reduced-density amorphous SiO2, one CO molecule, at the bottleneck of one simulation cell, within a ring of 8 Si and 8 O, centered 2.4 Å from the nearest atom of the unperturbed glass, shortest contact C···O 2.61 Å by r2SCAN on r2SCAN+rVV10 geometries (remark: not checked against measurements; the glass is a bond-switching model) → percolation barrier for permeation through the glass, measured from the free gas 0.66 eV, migration barrier from the lowest-energy site to the highest saddle point on the most favorable path through the glass 0.73 eV
porous organosilica glass (SiCOH) with Me/Si = 2/3 (simulation cell: Si27C18O45H54), one Cl2 molecule, bottleneck of one cell, d(center–nearest atom) = 2.71 Å in the unperturbed host, guest–host d_min = 2.78 Å for Cl···H by PBE0-D3(BJ) on r2SCAN+rVV10 geometries (remark: not checked against measurements; the glass is a bond-switching model; for the intact gas, which may also react with the glass; what the saddle joins is unconfirmed; the barrier is only a lower bound for its path) → percolation barrier for permeation through the glass, measured from the free gas -0.26 eV, migration barrier from the lowest-energy site to the highest saddle point on the most favorable path through the glass 0.20 eV